Relaxed structures from a DFT study of these cases:
- N on Si's site with added H near the interface of Si3N4 on Si(001)
- N on Si's site near the interface of Si3N4 on Si(001)

They can include metastable forms and reference structures, such as a clean host or a free molecule. Learned potentials proposed many of the starting structures, and made any amorphous part.

A periodic cell (H19N73Si162, charge +1, net moment 1 μB), relaxed in r2SCAN:
254
Lattice="11.5491 0 0 0 11.5491 0 0.5542 0.4135 28.1478" pbc="T T T"
N 6.861 3.522 0.029
N 11.404 5.024 0.089
Si 6.569 8.943 0.051
N 6.558 10.632 0.122
H 0.111 5.985 0.279
N 4.041 3.933 0.461
N 4.159 0.213 0.571
Si 9.716 0.45 0.804
Si 9.927 4.546 0.98
Si 9.727 8.46 0.972
Si 2.483 3.457 1.148
Si 5.643 3.791 1.217
Si 2.55 11.513 1.24
Si 2.815 7.717 1.337
Si 5.647 11.406 1.416
Si 5.214 7.823 1.552
Si 9.967 2.357 2.227
Si 2.125 5.655 2.354
Si 9.77 6.376 2.379
Si 5.886 5.797 2.519
Si 9.633 10.191 2.492
Si 5.99 1.907 2.584
Si 2.161 9.629 2.586
Si 2.266 1.798 2.708
Si 5.719 9.667 2.938
Si 8.035 2.144 3.736
Si 0.179 6.035 3.713
Si 0.198 2.128 3.8
Si 7.877 6.032 3.782
Si 0.094 9.861 3.786
Si 3.966 5.755 3.898
Si 7.829 9.827 3.968
Si 4.143 1.913 4.063
Si 3.84 9.715 4.23
Si 0.175 4.088 5.124
Si 7.927 4.06 5.13
Si 0.157 0.204 5.212
Si 7.892 0.251 5.241
Si 0.154 7.898 5.164
Si 4.042 3.908 5.311
Si 3.944 7.679 5.333
Si 7.856 7.861 5.261
Si 3.999 0.103 5.504
Si 9.822 4.035 6.538
Si 9.803 0.159 6.628
Si 2.057 4.007 6.574
Si 6.015 4.008 6.572
Si 2.011 7.816 6.628
Si 5.93 7.808 6.614
Si 9.803 7.821 6.596
Si 2.006 0.178 6.703
Si 6.007 0.162 6.697
Si 9.803 2.134 7.947
Si 2.031 2.131 7.999
Si 5.969 2.124 7.993
Si 2.044 5.9 7.978
Si 5.962 5.901 7.978
Si 9.803 5.9 7.992
Si 2.053 9.737 7.984
Si 5.969 9.727 7.983
Si 9.797 9.744 7.982
Si 3.999 2.128 9.306
Si 7.892 2.131 9.344
Si 4 5.923 9.298
Si 4.01 9.727 9.3
Si 11.685 2.133 9.375
Si 7.86 5.894 9.364
Si 11.72 5.879 9.386
Si 7.869 9.71 9.368
Si 11.713 9.718 9.38
Si 7.88 0.168 10.624
Si 11.707 0.162 10.647
Si 4.006 11.686 10.573
Si 3.987 4.042 10.699
Si 4.003 7.808 10.71
Si 7.833 4.009 10.795
Si 11.737 4.006 10.82
Si 7.857 7.782 10.764
Si 11.718 7.78 10.768
Si 5.919 11.716 11.917
Si 2.114 11.703 11.953
Si 9.788 11.665 11.986
Si 5.833 3.999 12.145
Si 9.785 4.046 12.127
Si 2.114 7.774 12.137
Si 5.897 7.768 12.118
Si 9.785 7.759 12.125
Si 2.166 4.003 12.191
Si 9.794 2.043 13.298
Si 2.059 9.81 13.317
Si 5.966 9.821 13.264
Si 2.302 1.981 13.414
Si 5.701 1.99 13.379
Si 9.785 9.743 13.355
Si 5.842 5.873 13.621
Si 9.786 5.903 13.617
Si 2.148 5.895 13.656
N 4.002 1.84 14.473
Si 7.759 2.004 14.52
Si 4.033 10.081 14.53
Si 11.799 2 14.588
Si 7.851 9.735 14.67
Si 11.697 9.776 14.709
Si 7.791 5.846 14.943
H 4.013 2.745 14.965
Si 11.75 5.92 15.004
Si 4.006 5.988 15.213
Si 3.991 0.486 15.908
Si 7.857 11.719 15.914
Si 4.097 8.297 15.954
Si 11.62 11.724 16.018
Si 7.826 3.732 16.065
Si 11.726 3.776 16.082
Si 7.754 7.882 16.155
Si 11.821 7.987 16.246
H 9.598 9.805 17.134
Si 1.985 0.307 17.341
Si 9.673 0.682 17.285
Si 9.783 3.143 17.268
Si 9.726 8.317 17.311
Si 5.998 11.795 17.297
Si 3.975 4.335 17.428
Si 5.876 8.599 17.425
Si 2.341 8.727 17.366
Si 6.169 3.24 17.675
Si 1.767 3.329 17.762
N 5.954 10.224 18.101
N 2.145 10.312 18.211
N 6.274 1.574 18.443
N 1.617 1.665 18.476
N 2.763 7.451 18.508
N 5.632 7.462 18.728
N 9.801 4.003 18.859
N 1.282 4.571 18.937
H 11.57 7.211 18.882
H 6.625 10.222 18.877
N 6.685 4.363 18.956
H 6.441 6.895 18.96
N 4.01 5.08 19.263
Si 4.169 6.899 19.374
N 11.151 9.908 19.414
Si 9.937 11.167 19.398
Si 1.344 7.367 19.507
Si 9.836 8.727 19.615
Si 8.246 4.077 19.68
Si 11.3 4.261 19.763
Si 1.268 10.19 19.752
Si 0.786 1.382 20.049
N 8.771 10.088 20.131
N 10.678 0.883 20.224
Si 6.432 1.683 20.205
Si 5.411 4.294 20.175
Si 2.399 4.915 20.26
H 10.051 1.656 20.423
N 1.664 8.767 20.5
N 7.837 2.623 20.608
N 0.518 2.946 20.65
N 5.118 2.713 20.685
N 1.725 6.369 20.795
H 4.032 10.309 20.843
N 1.609 11.556 20.791
N 9.305 7.765 20.98
H 6.164 8.718 20.976
N 8.401 5.051 21.098
N 4.133 7.143 21.134
N 10.952 5.074 21.274
N 6.003 0.564 21.489
Si 2.571 7.756 21.506
N 5.764 5.144 21.611
H 6.519 5.817 21.56
Si 8.368 9.225 21.604
Si 9.602 6.161 21.692
N 6.637 9.225 21.722
N 3.107 4.392 21.755
N 4.002 10.402 21.861
Si 11.259 3.492 22.046
Si 8.319 3.582 21.996
Si 4.904 1.795 22.149
Si 4.279 5.717 22.203
Si 2.667 11.479 22.219
N 3.188 1.585 22.337
Si 5.714 10.574 22.288
N 9.8 2.767 22.374
H 11.597 8.802 22.521
Si 2.522 3.112 22.809
H 11.035 11.568 22.798
N 11.318 7.976 23.039
N 2.426 8.09 23.094
N 0.842 3.05 23.205
N 8.978 9.537 23.233
N 9.305 6.417 23.423
N 8.005 3.803 23.702
N 5.457 2.029 23.804
Si 9.832 8.083 23.837
N 2.114 10.845 23.792
N 10.907 11.519 23.808
N 8.236 0.939 23.853
Si 9.12 2.407 23.902
N 4.232 5.951 23.899
Si 1.12 7.435 23.92
N 6.067 10.82 23.994
N 1.377 5.79 24.066
H 4.453 7.923 24.226
Si 9.243 11.077 24.183
N 3.11 3.538 24.337
Si 2.686 9.254 24.31
Si 6.603 0.877 24.443
H 0.615 5.28 24.507
Si 8.402 5.322 24.482
Si 2.837 5.204 24.739
N 4.319 8.824 24.672
Si 12.003 2.748 24.832
Si 0.815 11.542 24.771
N 7.053 6.298 24.878
Si 5.506 5.641 25.014
N 10.297 2.513 25.062
Si 4.479 2.793 25.058
N 1.422 8.436 25.312
Si 5.574 9.766 25.284
N 1.313 1.49 25.522
N 10.113 8.397 25.555
N 5.246 4.139 25.779
N 11.962 4.093 25.887
N 8.822 10.834 25.857
N 9.121 4.875 26.011
N 11.909 10.713 26.143
N 6.586 1.003 26.184
Si 10.323 3.722 26.247
N 3.936 1.733 26.306
N 6.993 8.836 26.278
Si 11.681 9.036 26.261
Si 6.778 7.074 26.441
Si 8.832 9.221 26.359
N 2.823 5.332 26.475
N 4.751 10.578 26.507
N 5.199 6.518 26.559
Si 2.317 1.716 26.939
Si 5.043 0.63 26.998
H 4.052 10.03 26.992
Si 8.01 11.934 27.035
Si 4.451 5.059 27.067
Si 1.424 4.575 27.156
H 10.289 3.244 27.626
Si 8.587 5.073 27.683
N 7.798 6.575 27.685
Si 12.006 11.074 27.825
N 9.042 1.325 27.902
N 2.064 3.181 27.933
N 11.612 9.245 28.025
N 2.045 11.883 27.992
H 7.759 2.969 28.127
H 8.388 7.303 28.077
H 2.989 8.311 28.053
N 8.851 8.995 28.067

A periodic cell (H19N73Si162, charge +1, net moment 1 μB), relaxed in r2SCAN:
254
Lattice="11.5491 0 0 0 11.5491 0 0.5542 0.4135 28.1478" pbc="T T T"
N 6.864 3.525 0.026
N 11.406 5.026 0.088
Si 6.57 8.948 0.052
N 6.559 10.637 0.119
H 0.114 5.988 0.276
N 4.046 3.932 0.458
N 4.165 0.222 0.568
Si 9.719 0.453 0.803
Si 9.93 4.552 0.982
Si 9.728 8.462 0.974
Si 2.488 3.458 1.145
Si 5.647 3.794 1.216
Si 2.557 11.517 1.238
Si 2.826 7.72 1.332
Si 5.653 11.413 1.413
Si 5.222 7.828 1.555
Si 9.975 2.362 2.225
Si 2.137 5.657 2.346
Si 9.779 6.382 2.381
Si 5.897 5.8 2.516
Si 9.642 10.197 2.491
Si 6.001 1.913 2.583
Si 2.176 9.634 2.58
Si 2.277 1.801 2.707
Si 5.731 9.674 2.937
Si 8.046 2.15 3.736
Si 0.197 6.041 3.703
Si 0.211 2.136 3.795
Si 7.887 6.037 3.783
Si 0.112 9.873 3.774
Si 3.976 5.759 3.893
Si 7.841 9.833 3.97
Si 4.155 1.918 4.061
Si 3.852 9.723 4.226
Si 0.197 4.096 5.117
Si 7.944 4.066 5.13
Si 0.188 7.909 5.142
Si 0.178 0.212 5.205
Si 7.91 0.257 5.243
Si 4.058 3.915 5.309
Si 3.962 7.686 5.325
Si 7.874 7.866 5.263
Si 4.016 0.11 5.503
Si 9.847 4.044 6.529
Si 9.829 0.165 6.621
Si 2.075 4.016 6.573
Si 6.03 4.016 6.57
Si 2.034 7.827 6.623
Si 5.941 7.816 6.611
Si 9.846 7.829 6.567
Si 2.026 0.187 6.702
Si 6.023 0.169 6.697
Si 9.836 2.143 7.937
Si 2.053 2.141 8
Si 5.988 2.133 7.991
Si 2.07 5.912 7.974
Si 5.977 5.91 7.977
Si 9.854 5.92 7.967
Si 2.081 9.746 7.983
Si 5.984 9.733 7.982
Si 9.844 9.739 7.958
Si 4.02 2.138 9.311
Si 7.923 2.142 9.323
Si 4.014 5.929 9.31
Si 7.91 5.939 9.313
Si 4.028 9.747 9.315
Si 7.914 9.694 9.323
Si 11.711 2.137 9.379
Si 0.207 5.882 9.39
Si 0.196 9.723 9.381
Si 4.02 0.161 10.595
Si 7.944 11.692 10.555
Si 11.753 0.165 10.653
Si 4.004 4.044 10.715
Si 7.914 4.066 10.72
Si 4.014 7.821 10.717
Si 0.244 4.009 10.831
Si 7.875 7.795 10.756
Si 11.742 7.784 10.772
Si 5.998 11.7 11.841
Si 2.136 0.188 12.003
Si 5.931 4.117 12.043
Si 9.816 11.658 11.963
Si 9.823 4.068 12.108
Si 5.908 7.809 12.123
Si 9.8 7.769 12.119
Si 2.128 7.781 12.155
Si 2.201 3.977 12.25
Si 6.123 2.081 13.096
Si 9.851 2.05 13.256
Si 2.059 9.818 13.329
Si 5.965 9.864 13.275
Si 9.788 9.752 13.351
Si 2.245 1.976 13.563
Si 5.863 5.906 13.62
Si 9.799 5.914 13.613
Si 2.151 5.895 13.675
Si 7.906 2.026 14.519
Si 11.731 1.989 14.616
H 4.322 2.355 14.586
Si 4.023 10.105 14.551
Si 7.851 9.752 14.668
Si 11.688 9.778 14.717
N 3.459 1.883 14.88
Si 7.804 5.871 14.942
Si 11.747 5.918 15.016
Si 4.009 6.001 15.227
Si 7.813 11.736 15.905
Si 3.819 0.498 15.959
Si 4.074 8.305 15.951
Si 11.553 11.711 16.049
Si 7.833 3.757 16.061
Si 11.698 3.774 16.096
Si 7.737 7.904 16.157
Si 11.797 7.985 16.252
H 9.585 9.813 17.147
Si 5.923 0.285 17.267
Si 9.61 0.682 17.314
Si 9.762 3.149 17.291
Si 9.705 8.324 17.32
Si 1.914 0.266 17.385
Si 3.948 4.303 17.413
Si 5.844 8.617 17.416
Si 2.311 8.717 17.375
Si 6.17 3.249 17.673
Si 1.736 3.309 17.773
N 5.9 10.255 18.063
N 2.096 10.28 18.245
N 6.263 1.586 18.432
N 1.569 1.651 18.496
N 2.734 7.441 18.512
N 5.605 7.492 18.731
N 9.784 4.008 18.877
N 1.262 4.558 18.944
H 11.544 7.198 18.89
H 6.558 10.273 18.85
N 6.677 4.369 18.953
H 6.431 6.975 19.015
N 3.997 5.074 19.234
Si 4.148 6.898 19.366
N 11.111 9.908 19.441
Si 9.896 11.167 19.424
Si 1.318 7.355 19.516
Si 9.801 8.725 19.625
Si 8.231 4.082 19.691
Si 11.283 4.259 19.777
Si 1.226 10.173 19.78
Si 0.75 1.373 20.07
N 8.729 10.082 20.142
Si 6.416 1.683 20.198
Si 5.393 4.29 20.162
N 10.642 0.878 20.252
Si 2.389 4.906 20.253
H 10.019 1.653 20.457
N 1.626 8.748 20.52
N 7.816 2.626 20.614
N 5.099 2.708 20.674
N 0.495 2.942 20.662
N 1.712 6.353 20.798
H 4.015 10.307 20.843
N 1.574 11.545 20.811
N 9.28 7.761 20.991
H 6.139 8.71 20.992
N 8.383 5.052 21.111
N 4.115 7.134 21.127
N 10.937 5.075 21.285
N 5.987 0.56 21.48
H 6.512 5.803 21.549
Si 2.553 7.742 21.511
N 5.749 5.138 21.596
Si 8.343 9.218 21.617
N 3.1 4.384 21.747
Si 9.587 6.16 21.702
N 6.612 9.214 21.74
N 3.985 10.4 21.861
Si 8.302 3.581 22.006
Si 4.889 1.792 22.143
Si 11.243 3.495 22.058
Si 4.269 5.71 22.198
Si 2.65 11.476 22.223
N 3.174 1.581 22.335
Si 5.697 10.573 22.29
N 9.785 2.769 22.381
H 11.59 8.796 22.52
Si 2.51 3.109 22.807
H 11.03 11.564 22.8
N 11.311 7.974 23.043
N 2.421 8.083 23.099
N 0.832 3.051 23.211
N 8.965 9.533 23.241
N 9.299 6.416 23.431
N 7.992 3.803 23.712
N 5.448 2.028 23.796
Si 9.826 8.082 23.843
N 2.107 10.84 23.798
N 10.9 11.517 23.81
N 8.229 0.938 23.852
Si 9.11 2.407 23.91
N 4.228 5.947 23.893
Si 1.113 7.432 23.925
N 6.055 10.823 23.993
N 1.371 5.787 24.068
H 4.451 7.924 24.225
Si 9.237 11.076 24.183
N 3.105 3.537 24.333
Si 2.68 9.249 24.312
Si 6.596 0.878 24.44
H 0.61 5.274 24.508
Si 8.397 5.322 24.488
Si 2.833 5.201 24.737
N 4.314 8.824 24.675
Si 11.995 2.745 24.837
Si 0.809 11.539 24.774
N 7.048 6.3 24.879
Si 5.501 5.643 25.011
N 10.289 2.511 25.068
Si 4.475 2.793 25.053
N 1.417 8.433 25.316
Si 5.569 9.767 25.285
N 1.308 1.487 25.523
N 10.11 8.397 25.559
N 5.242 4.139 25.774
N 11.957 4.089 25.892
N 8.818 10.835 25.857
N 9.12 4.878 26.014
N 11.905 10.712 26.146
N 6.584 1.007 26.181
N 3.933 1.733 26.301
Si 10.318 3.722 26.251
N 6.99 8.838 26.278
Si 11.678 9.035 26.265
Si 6.773 7.076 26.442
Si 8.829 9.223 26.36
N 2.821 5.33 26.473
N 4.749 10.581 26.509
N 5.194 6.518 26.557
Si 2.316 1.716 26.939
Si 5.043 0.634 26.995
H 4.052 10.034 26.998
Si 8.009 11.937 27.032
Si 4.45 5.057 27.065
Si 1.423 4.574 27.157
H 10.283 3.249 27.632
Si 8.589 5.079 27.686
N 7.795 6.579 27.684
Si 12.008 11.074 27.828
N 9.044 1.326 27.9
N 2.066 3.18 27.933
H 3.002 8.317 28.048
N 11.614 9.244 28.029
N 2.048 11.883 27.992
H 7.763 2.972 28.124
H 8.383 7.308 28.077
N 8.851 8.998 28.068

A periodic cell (H19N73Si162, charge +1, net moment 1 μB), relaxed in r2SCAN:
254
Lattice="11.5491 0 0 0 11.5491 0 0.5542 0.4135 28.1478" pbc="T T T"
N 6.859 3.525 0.03
N 11.404 5.025 0.086
Si 6.571 8.945 0.053
N 6.56 10.634 0.125
H 0.106 5.989 0.274
N 4.037 3.935 0.461
N 4.156 0.214 0.569
Si 9.717 0.453 0.806
Si 9.929 4.546 0.983
Si 9.728 8.462 0.974
Si 2.479 3.462 1.148
Si 5.638 3.793 1.218
Si 2.548 11.516 1.241
Si 2.806 7.72 1.335
Si 5.643 11.408 1.416
Si 5.206 7.826 1.547
Si 9.963 2.359 2.23
Si 2.117 5.658 2.354
Si 9.766 6.378 2.38
Si 5.876 5.799 2.513
Si 9.628 10.194 2.492
Si 5.983 1.91 2.584
Si 2.151 9.632 2.585
Si 2.26 1.802 2.708
Si 5.706 9.67 2.934
Si 8.025 2.148 3.735
Si 0.172 6.038 3.716
Si 0.192 2.13 3.804
Si 7.863 6.034 3.774
Si 0.085 9.864 3.79
Si 3.958 5.757 3.896
Si 7.814 9.834 3.959
Si 4.135 1.916 4.064
Si 3.829 9.719 4.229
Si 0.163 4.091 5.128
Si 7.91 4.065 5.126
Si 0.144 0.206 5.216
Si 7.875 0.255 5.238
Si 0.14 7.9 5.169
Si 7.827 7.867 5.244
Si 4.03 3.912 5.311
Si 3.931 7.682 5.329
Si 3.987 0.107 5.504
Si 9.801 4.039 6.533
Si 9.782 0.16 6.625
Si 2.046 4.011 6.576
Si 6 4.012 6.574
Si 2.004 7.819 6.629
Si 5.91 7.814 6.613
Si 9.764 7.825 6.575
Si 1.995 0.18 6.706
Si 5.992 0.167 6.7
Si 9.774 2.138 7.942
Si 2.016 2.135 8.001
Si 5.95 2.129 7.997
Si 2.033 5.904 7.981
Si 5.939 5.907 7.979
Si 9.756 5.913 7.973
Si 2.042 9.74 7.988
Si 5.945 9.731 7.986
Si 9.756 9.736 7.966
Si 3.982 2.133 9.315
Si 3.989 5.921 9.315
Si 11.675 5.916 9.341
Si 3.996 9.742 9.319
Si 11.675 9.699 9.343
Si 7.868 2.13 9.353
Si 11.659 2.139 9.359
Si 7.826 5.886 9.375
Si 7.84 9.711 9.374
Si 3.995 0.156 10.6
Si 7.837 0.167 10.635
Si 11.652 11.685 10.588
Si 3.972 4.037 10.722
Si 3.994 7.814 10.719
Si 7.777 4.001 10.817
Si 11.665 4.055 10.752
Si 7.837 7.778 10.77
Si 11.704 7.788 10.764
Si 2.043 11.688 11.892
Si 5.899 0.192 11.973
Si 9.765 11.652 11.967
Si 2.073 4.101 12.106
Si 9.751 4.059 12.111
Si 2.104 7.806 12.144
Si 5.885 7.764 12.136
Si 9.773 7.763 12.122
Si 5.792 3.962 12.219
Si 1.912 2.059 13.169
Si 9.755 2.043 13.26
Si 2.061 9.844 13.327
Si 5.97 9.817 13.276
Si 9.784 9.745 13.355
Si 5.761 1.97 13.543
Si 5.834 5.868 13.645
Si 9.776 5.905 13.612
Si 2.128 5.922 13.663
Si 7.837 1.988 14.547
Si 4.042 10.092 14.545
Si 11.668 2.018 14.591
H 3.765 2.407 14.694
Si 7.86 9.729 14.68
Si 11.699 9.786 14.709
N 4.598 1.853 14.911
Si 7.795 5.836 14.95
Si 11.736 5.936 15.007
Si 4.003 6.006 15.238
Si 7.909 11.701 15.943
Si 4.168 0.463 15.973
Si 4.124 8.31 15.963
Si 11.662 11.732 16.017
Si 7.85 3.725 16.077
Si 11.717 3.795 16.083
Si 7.779 7.868 16.157
Si 11.831 8.001 16.249
H 9.599 9.808 17.149
Si 2.05 0.33 17.335
Si 9.724 0.681 17.304
Si 9.796 3.148 17.29
Si 9.742 8.321 17.321
Si 3.993 4.3 17.422
Si 5.918 8.569 17.444
Si 2.363 8.732 17.363
Si 6.078 11.725 17.372
Si 6.199 3.219 17.684
Si 1.768 3.331 17.761
N 6.066 10.163 18.177
N 2.174 10.323 18.201
N 6.326 1.558 18.464
N 1.631 1.672 18.478
N 2.778 7.448 18.501
N 5.653 7.402 18.712
N 9.81 4.005 18.878
N 1.283 4.576 18.93
H 6.435 6.781 18.897
H 11.584 7.218 18.879
H 6.793 10.127 18.902
N 6.699 4.354 18.962
N 4.015 5.061 19.24
Si 4.179 6.881 19.364
N 11.176 9.909 19.418
Si 9.965 11.171 19.413
Si 1.36 7.371 19.501
Si 9.859 8.729 19.623
Si 8.256 4.078 19.696
Si 1.295 10.196 19.743
Si 11.309 4.266 19.77
Si 0.806 1.387 20.053
N 8.796 10.092 20.14
Si 6.455 1.679 20.221
Si 5.415 4.28 20.171
N 10.701 0.882 20.251
Si 2.403 4.91 20.254
H 10.072 1.653 20.451
N 1.69 8.77 20.491
N 7.848 2.628 20.629
N 5.127 2.701 20.684
N 0.536 2.954 20.654
N 1.736 6.368 20.788
H 4.05 10.307 20.846
N 1.635 11.559 20.785
N 9.322 7.767 20.987
H 6.182 8.719 20.975
N 8.411 5.058 21.11
N 4.144 7.134 21.124
N 10.965 5.078 21.282
N 6.021 0.562 21.501
H 6.527 5.807 21.546
Si 2.586 7.755 21.501
N 5.771 5.135 21.602
Si 8.385 9.225 21.61
N 3.116 4.389 21.748
Si 9.615 6.165 21.701
N 6.654 9.224 21.724
N 4.018 10.4 21.864
Si 8.33 3.591 22.011
Si 11.272 3.496 22.051
Si 4.915 1.79 22.154
Si 4.289 5.712 22.198
Si 2.682 11.478 22.219
N 3.2 1.584 22.341
Si 5.73 10.571 22.293
N 9.813 2.776 22.385
H 11.604 8.807 22.527
Si 2.532 3.111 22.808
H 11.04 11.574 22.799
N 11.326 7.977 23.04
N 2.436 8.09 23.089
N 0.854 3.048 23.207
N 8.988 9.538 23.24
N 9.317 6.418 23.432
N 8.014 3.805 23.713
N 5.466 2.029 23.808
Si 9.842 8.084 23.844
N 2.124 10.844 23.791
N 10.915 11.521 23.81
N 8.246 0.94 23.858
Si 9.13 2.408 23.91
N 4.243 5.95 23.894
Si 1.13 7.435 23.917
N 6.078 10.818 23.998
N 1.387 5.79 24.059
H 4.464 7.922 24.223
Si 9.253 11.079 24.188
N 3.122 3.54 24.334
Si 2.695 9.253 24.308
Si 6.612 0.876 24.446
H 0.625 5.28 24.501
Si 8.413 5.324 24.491
Si 2.846 5.205 24.736
N 4.328 8.823 24.671
Si 12.01 2.748 24.834
Si 0.825 11.542 24.771
N 7.062 6.299 24.883
Si 5.514 5.642 25.014
N 10.306 2.511 25.07
Si 4.488 2.794 25.06
N 1.43 8.436 25.31
Si 5.581 9.765 25.287
N 1.321 1.491 25.521
N 10.121 8.398 25.56
N 5.252 4.141 25.781
N 11.968 4.098 25.883
N 8.829 10.835 25.861
N 9.129 4.875 26.02
N 11.919 10.713 26.143
N 6.59 1.003 26.187
N 3.94 1.735 26.306
Si 10.332 3.723 26.253
N 6.998 8.838 26.279
Si 11.689 9.036 26.262
Si 6.783 7.075 26.445
Si 8.838 9.223 26.362
N 2.827 5.335 26.471
N 4.754 10.578 26.506
N 5.204 6.52 26.558
Si 2.322 1.719 26.94
Si 5.045 0.63 26.998
H 4.056 10.03 26.993
Si 8.013 11.935 27.039
Si 4.454 5.062 27.067
Si 1.427 4.579 27.154
H 10.31 3.247 27.633
Si 8.589 5.073 27.689
N 7.801 6.577 27.689
Si 12.008 11.077 27.825
N 9.044 1.33 27.903
N 2.065 3.184 27.931
N 11.614 9.248 28.026
N 2.046 11.887 27.992
H 7.755 2.971 28.128
H 8.392 7.304 28.081
H 2.979 8.314 28.051
N 8.852 8.996 28.069
